an O vacancy with added S near the interface of amorphous La2O3 on amorphous SiO2, 0.5 Å into the amorphous La2O3 from interface 1
functional: HSE
remark: one site in one model; a metastable level; includes a wider rearrangement of the stack; this method missed its lab check
+2/+1 trap level above the valence band edge of amorphous La₂O₃: 2.49 eV

hydrogen interstitial close to the amorphous La₂O₃/amorphous HfO₂ interface, distance to interface 2 = 5.3 Å, in a-La₂O₃, local coordination 1 La + 1 O at q = +1, 3 La at q = -1
functional: r²SCAN
remark: one site in one model; includes a wider rearrangement of the stack; the same calculation in HSE06 missed its lab check
+1/-1 trap level above the valence band edge of amorphous La₂O₃: 2.24 eV